Crystal & Case & Method & Remark & Result \\
\hline
a-In–Ga–Zn–O with cation ratio In:Ga:Zn = 4:2:3 & Ga atom (bonded to 4 O; 2.44 Å from the defect) at an O vacancy with one H 2.2 Å away (charge -1; as H on metal; the missing O was bonded to 2 In and 2 Ga; the metals nearest to the vacant site are In at 1.5 Å, Zn at 1.7 Å, In at 2.3 Å, Ga at 2.8 Å and Ga at 3.7 Å) & LAK on r2SCAN geometries & such values missed their lab check; a learned potential made the glass; metals trap two of the electrons, and in HSE06 such forms are almost never as stable as charge +1 & NQCC C_Q for Ga-71 19.6 MHz \\
indium gallium oxide (amorphous, 1 In per 2 Ga) & Ga atom (bonded to 4 O; 3.13 Å from the defect) at an O vacancy holding two H (charge 0; as two H on metals; the missing O was bonded to 1 In and 2 Ga; nearest metals Ga at 2.0 Å, Ga at 2.2 Å, In at 2.3 Å, Ga at 2.8 Å and Ga at 3.5 Å) & r²SCAN & such values missed their lab check; a learned potential made the glass & NQCC C_Q for Ga-71 25.7 MHz; quadrupole asymmetry parameter η 0.45 \\
a-In–Ga–Zn–O with cation ratio In:Ga:Zn = 1:1:4 & Ga atom (bonded to 4 O; 3.28 Å from the defect) at interstitial H (charge -1; as a hydroxyl; nearest metals Zn at 2.3 Å, Zn at 2.5 Å, Zn at 2.5 Å, Zn at 2.6 Å and Ga at 2.9 Å) & HSE06 on r2SCAN geometries & such values missed their lab check; a learned potential made the glass; it may ionize in a larger cell; metals trap two of the electrons, and in HSE06 such forms are almost never as stable as charge +1; includes a lasting rearrangement of the glass & NQCC C_Q for Ga-71 22.9 MHz \\
a-In–Ga–Zn–O with cation ratio In:Ga:Zn = 1:3:6 & Ga atom (bonded to 4 O; 3.92 Å from the defect) at an O vacancy (charge 0; the missing O was bonded to 2 Ga and 2 Zn; nearest metals Ga at 1.5 Å, Zn at 1.6 Å, Zn at 2.3 Å, Ga at 2.7 Å and Ga at 3.5 Å) & r²SCAN & such values missed their lab check; a learned potential made the glass & NQCC C_Q for Ga-71 20.1 MHz; quadrupole asymmetry parameter η 0.28 \\